Computed values

tetragonal Ba₂ZrPbO₆ (P4/mmm, no. 123) / PBE (remark: doubtful) / harmonic average of the effective mass of holes over crystal directions 1.191 mₑ
Mg4Zn3O7 (Cm), +3% uniaxial strain along [001] / PBEsol (remark: doubtful) / harmonic average of the effective mass of holes over crystal directions 1.095 mₑ
monoclinic AsAl₂BN₄ (Cm, no. 8) / optB88-vdW / harmonic average of the effective mass of holes over crystal directions 1.056 mₑ
rhombohedral Li₂NbBiO₆ (R-3, no. 148), +0.75% biaxial strain in the (0001) plane / PBE / harmonic average of the effective mass of holes over crystal directions 2.214 mₑ / elastic strain energy 0.636 meV/atom / average in-plane normal stress (+ tensile, − compressive) 1.442 GPa
MgZnO2 (R-3m), +2.4% uniaxial strain along [0001], other dimensions held / r2SCAN / harmonic average of the effective mass of holes over crystal directions 1.103 mₑ
tetragonal BaAl₂HfO₆ (P4/mmm, no. 123) / LAK / harmonic average of the effective mass of holes over crystal directions 2.100 mₑ
tetragonal NaBiSSe (I4₁md, no. 109), -0.5% biaxial strain in the (110) plane / PBEsol / harmonic average of the effective mass of holes over crystal directions 0.129 mₑ / elastic strain energy 0.372 meV/atom / average in-plane normal stress (+ tensile, − compressive) -0.369 GPa
CdSnO3 (C2/m), +2.4% biaxial strain in the (100) plane, other dimensions held / PBEsol / harmonic average of the effective mass of holes over crystal directions 2.622 mₑ / elastic strain energy 7.757 meV/atom / average in-plane normal stress (+ tensile, − compressive) 3.781 GPa
BeZnSeTe (P3m1), -1.5% biaxial strain in the (0001) plane / GLLB-SC / harmonic average of the effective mass of holes over crystal directions 0.316 mₑ
YSeH (P-6m2) / mBJ+SOC / harmonic average of the effective mass of holes over crystal directions 0.305 mₑ
LT-TiPtGe, -0.8% biaxial strain in the (001) plane / PBE / harmonic average of the effective mass of holes over crystal directions 0.646 mₑ / elastic strain energy 1.284 meV/atom / average in-plane normal stress (+ tensile, − compressive) -1.432 GPa
monoclinic AlGaHfMoO₈ (Cm, no. 8), -2.4% biaxial strain in the (010) plane / PBEsol (remark: doubtful) / harmonic average of the effective mass of holes over crystal directions 7.647 mₑ
MoTe4Br (P-1), at 1 GPa / r²SCAN+rVV10 (remark: doubtful) / harmonic average of the effective mass of holes over crystal directions 0.833 mₑ
SiO2 (P6222), -0.75% biaxial strain in the (10-10) plane / PBE (remark: doubtful) / harmonic average of the effective mass of holes over crystal directions 2.813 mₑ
monoclinic SnSSe (C2/m, no. 12), +1% uniaxial strain along [010] / PBE (remark: doubtful: the k-points may have missed a band edge, or a crossing of bands) / harmonic average of the effective mass of holes over crystal directions 0.647 mₑ
Sc2GaAl3N6 (Cm), +1% biaxial strain in the (100) plane / PBE / harmonic average of the effective mass of holes over crystal directions 0.360 mₑ / elastic strain energy 2.953 meV/atom / average in-plane normal stress (+ tensile, − compressive) 4.933 GPa